{"formula": "trigonal CaMg2N2(0001)/cubic SrS(100) heterostructure", "xc": "r²SCAN+rVV10 with HSE06 band edges", "valence offset (film less substrate) [eV]": 1.73, "conduction offset (film less substrate) [eV]": 1.62}
{"formula": "orthorhombic W2C(111) grown on tetragonal Ba2OTe(001)", "xc": "r²SCAN+rVV10", "remark": "this method failed a lab check: work of separation", "work of separation [J/m²]": 1.18}
{"formula": "cubic Ir(111) on cubic Ge(111)", "expt.": "Ir on Ge: Schottky barrier for electrons = 0.42 eV (300 K, n-type)", "xc": "r²SCAN+rVV10 with HSE06 band edges", "remark": "this method failed a lab check: a barrier's change between two metals on one substrate", "electron barrier [eV]": 0.786, "hole barrier [eV]": -0.115}
{"formula": "Im-3m Na(100) on I-42d AgGaS2(101)", "xc": "r²SCAN+rVV10", "remark": "this method failed a lab check: work of separation", "work of separation [J/m²]": 1.32}
{"formula": "P63/mmc BN(0001) on Fm-3m CrN(100)", "xc": "r²SCAN+rVV10", "work of separation [J/m²]": 0.620, "shortest distance across [Å]": 2.58, "interface dipole [eV]": -0.858}
{"formula": "tetragonal Ba2SnO4(001)/trigonal CaZn2As2(0001) heterostructure", "xc": "r²SCAN+rVV10 with HSE06 band edges", "valence offset (film less substrate) [eV]": -2.86, "conduction offset (film less substrate) [eV]": 0.345}
{"formula": "P2/c ScNbO4(010) on I-42d CuInSe2(101)", "xc": "r²SCAN+rVV10", "work of separation [J/m²]": 0.507, "shortest distance across [Å]": 1.96, "interface dipole [eV]": -0.475}
{"formula": "rhombohedral Sb2Te2Se(0001) grown on tetragonal ZrO2(101)", "xc": "r²SCAN+rVV10", "work of separation [J/m²]": 0.323, "shortest distance across [Å]": 3.24, "interface dipole [eV]": -0.0701}
{"formula": "BiLa3O6", "sg": "P21/m, monoclinic", "case": "partner: Pd(001), face: (0 0 1)", "xc": "r²SCAN", "work of adhesion to Pd(001) by r2SCAN [J/m²]": 1.04, "wetting ratio with Pd(001) by r2SCAN": 0.30, "energy of the interface with Pd(001) by r2SCAN [J/m²]": 1.50}
{"formula": "amorphous Nb0.6Al0.4O2.1 on 4H-SiC", "xc": "dielectric-dependent PBE0", "remark": "a learned potential made the glass", "calculated insulator gap [eV]": 5.63}
{"formula": "F-43m CuI(110) on P42/nmc ZrO2(001), fit 2", "xc": "r²SCAN+rVV10", "work of separation [J/m²]": 0.276, "shortest distance across [Å]": 1.96, "interface dipole [eV]": 0.0948}
{"formula": "Ta on amorphous HfO2", "xc": "r²SCAN", "remark": "a learned potential made the glass; this method failed a lab check: effective work function on HfO₂", "effective work function [eV]": 3.74}
{"formula": "tetragonal CoPt(001) grown on cubic CdS(100)", "xc": "r²SCAN+rVV10", "remark": "this method failed a lab check: work of separation", "work of separation [J/m²]": 2.45}
{"formula": "P213 ZrOS(100) on C2/c Li3TaO4(001)", "xc": "r²SCAN+rVV10", "work of separation [J/m²]": 1.73, "shortest distance across [Å]": 1.98, "interface dipole [eV]": 0.298}
{"formula": "monolayer α-In2Se3 (octahedral In down) on NiSi2(111)", "xc": "r²SCAN+rVV10", "remark": "the sheet didn't stay whole", "unrelaxed work of separation [J/m²]": 0.669, "spacing [Å]": 2.51, "work function of the contact [eV]": 4.76, "change of vacuum level on adding the sheet [eV]": -0.714}
{"formula": "bcc Nb(110) grown on rhombohedral Sb(0001)", "xc": "r²SCAN+rVV10", "work of separation [J/m²]": 2.34, "shortest distance across [Å]": 2.73, "contact potential [eV]": 0.348}